Calculated properties

copper(I) gallium oxide (R-3m) (on the lattice of CuInO2) was studied in r2SCAN meta-GGA, where its nearest-neighbor distance averaged over all atoms equals 1.976 Å and its average distance from the Ga site to its 6 nearest neighbors equals 2.148 Å.

Within DFT (PBEsol), NiAs-type molybdenum mononitride (P6_3/mmc) (+2.25% biaxial strain in the (0001) plane, other dimensions held) is found to have a nearest-neighbor distance averaged over all atoms of 2.185 Å, a shortest N–neighbor distance in the first coordination shell of 2.185 Å and a longest N bond length in the first coordination shell of 2.185 Å.

W2CrO9 (Cmmm) (on the lattice of W2MoO9) was studied in DFT (PBE), where its nearest-neighbor distance averaged over all atoms equals 1.897 Å and its average distance from the Cr site to its 6 nearest neighbors equals 1.877 Å.

Within DFT-LDA, AgF (Fm-3m) (on the lattice of NaF) is found to have a nearest-neighbor distance averaged over all atoms of 2.262 Å and an average distance from the Ag site to its 6 nearest neighbors of 2.262 Å.